DFT results

* hexagonal gallium(III) nitride, (Si_Ga + Vac_Ga) complex, charge +1, spin 3/2, about C1 symmetry, nucleus: Ga with 4 N at 1.92 to 1.98 Å, 5.16 Å from the atom with the most spin: DFT-HSE06 (remark: a state with opposed spins is lower; the ground state is unsure) ⁶⁹Ga nuclear quadrupole coupling eQV_zz/h -11.1 MHz, asymmetry parameter of the electric-field-gradient (EFG) tensor 0.38, net unpaired spin inside the atomic Voronoi polyhedron -0.005 electrons, spin-up minus spin-down s occupation in the atom's PAW sphere -0.006 electrons, Np↑ − Np↓ in the atom's PAW sphere -0.011 electrons, d-orbital spin population in the atom's PAW sphere 0.009 electrons